Q: What does r²SCAN+rVV10 with HSE06 band edges give for ZrGeO4 (001) (I4_1/a)/HfGeO4 (001) (I4_1/a)?
A: The valence offset (film less substrate) is -0.0502 eV and the conduction offset (film less substrate) is -0.471 eV.

Q: What does r²SCAN+rVV10 give for Fm-3m KCl(100) on P42/mnm CoF2(110)?
A: The work of separation is 0.403 J/m², the shortest distance across is 2.83 Å and the interface dipole is -0.608 eV.

Task: estimate the r²SCAN+rVV10 result for BN (100) (F-43m) deposited on Si (100) (Fd-3m).
Answer: work of separation 3.06 J/m², shortest distance across 1.74 Å and interface dipole 1.71 eV

Task: estimate the r2SCAN result for a Ti5Si3/InGaAs2 (110) stack.
Answer: interface energy 0.698 J/m²

Task: estimate the r2SCAN result for ScNbBC (Cmcm).
Answer: bulk modulus 203 GPa

Task: estimate the r²SCAN+rVV10 result for NiAl(110) on V2C(110) (ζ-Fe2N structure).
Answer: work of separation 3.71 J/m², work of adhesion (at most twice the metal's surface energy) 3.71 J/m² and spacing 1.66 Å

Q: What does HSE06 with spin–orbit coupling give for the CdTe0.6875Se0.3125–In0.75Al0.25As0.375Sb0.625 heterointerface grown on CdSe0.6875Te0.3125(110) (remark: this method failed a lab check: barrier for electrons)?
A: The electron barrier from the first layer into the second is -0.102 eV.

Task: estimate the r²SCAN with HSE06 band edges result for a HfGe2/Si (110) stack.
Answer: electron barrier 0.441 eV and hole barrier 0.678 eV

Q: What does r²SCAN+rVV10 give for P4/nmm NdOCl(001) on F-43m GaP(110)?
A: The work of separation is 0.184 J/m², the shortest distance across is 3.45 Å and the interface dipole is -0.0176 eV.

Q: What does r²SCAN+rVV10 with HSE06 band edges give for a Mo (110) contact to 1L-SnO (remark: this method failed a lab check: a barrier's change between two contacts, against spectra)?
A: The electron barrier is 1.78 eV and the hole barrier is 2.21 eV.

Q: What does r2SCAN give for the 4H-SiC–a-Si0.6Nd0.4O1.8 interface (remark: a learned potential made the glass)?
A: The insulator density is 4.21 g/cm³ and the insulator's optical permittivity is 2.89.

Q: What does r²SCAN+rVV10 give for Sr (0001) (P6_3/mmc) deposited on TiW (111) (Fd-3m) [bcc (111)]?
A: The work of separation is 2.43 J/m², the shortest distance across is 3.34 Å and the contact potential is -1.86 eV.

Q: What does r2SCAN give for V2Be3Si (R-3m, #166)?
A: The volume is 10.2 Å³/atom.

Task: estimate the HSE06 with spin–orbit coupling result for the Ge0.5Si0.5–Ge0.34375Si0.65625 heterointerface grown on Ge0.5Si0.5(001).
Answer: electron barrier from the first layer into the second -0.145 eV, hole barrier from the first layer into the second 0.0924 eV, calculated first layer's gap 0.968 eV and calculated second layer's gap 0.916 eV

Task: estimate the r²SCAN+rVV10 result for Ba3W2O9 (11-23) (R-3c) deposited on CaF2 (110) (Fm-3m).
Answer: work of separation 0.825 J/m², shortest distance across 2.18 Å and interface dipole 1.30 eV

Task: estimate the r2SCAN result for Al3Ba on an a-Al2O3 substrate (remark: a learned potential made the glass; this method failed a lab check: effective work function on HfO₂).
Answer: effective work function 3.31 eV

Task: estimate the r²SCAN+rVV10 result for P42/mnm RuO2(100) on Fm-3m Yb(110).
Answer: work of separation 9.21 J/m² and shortest distance across 2.12 Å

Task: estimate the r²SCAN+rVV10 result for Rh (111) (Fm-3m) deposited on ZnSe (111)A (F-43m) (remark: this method failed a lab check: work of separation).
Answer: work of separation 1.77 J/m²

Q: What does r²SCAN+rVV10 give for BiVO4 (010) (C2/c) deposited on CaWO4 (001) (I4_1/a)?
A: The work of separation is 1.34 J/m², the shortest distance across is 2.45 Å and the interface dipole is 0.295 eV.

Q: What does r²SCAN+rVV10 give for KMgF3 (110) (Pm-3m) deposited on CaF2 (110) (Fm-3m), fit 2?
A: The work of separation is 0.814 J/m², the shortest distance across is 2.25 Å and the interface dipole is 1.90 eV.

Task: estimate the G₀W₀@r²SCAN (with r²SCAN's spin-orbit coupling added) result for Ca2HfZrO6 (P4_2/n, #86).
Answer: calculated least direct gap by G0W0 with spin-orbit coupling 6.38 eV and calculated excess of the least direct gap over the band gap by G0W0 with spin-orbit coupling 0.02 eV

Task: estimate the r2SCAN result for BePt on an a-Al2O3 substrate (remark: a learned potential made the glass).
Answer: work function of the parted electrode 4.38 eV and unrelaxed work of separation 2.21 J/m²

Task: estimate the r²SCAN+rVV10 with HSE06 band edges result for Cmce BaSiN2(010) on P63mc GaN(11-20).
Answer: valence offset (film less substrate) 2.49 eV and conduction offset (film less substrate) 3.43 eV

Task: estimate the r²SCAN+rVV10 result for NaBr (110) (Fm-3m) deposited on SrAgP (10-10) (P6_3/mmc).
Answer: work of separation 0.351 J/m², shortest distance across 2.77 Å and interface dipole -0.514 eV